Simulation summary

| Crystal | Case | Theory | Remark | Distance from C to In (the nearest In) [Å] | Distance from C to In (the 2nd nearest In) [Å] | Distance from C to In (the 3rd nearest In) [Å] | Distance from C to In (the 4th nearest In) [Å] |
|---|---|---|---|---|---|---|---|
| hexagonal InN | substitutional C on the N site (CN), neutral, 1 unpaired electron | DFT (r2SCAN) | rough, as its electronic state depends on the k-points | 2.18 | 2.18 | 2.19 | 2.22 |